Simulation summary

We ran LDA on cubic SeSr4Te3 (Pm-3m) and found that its volume is 33.3 Å³/atom.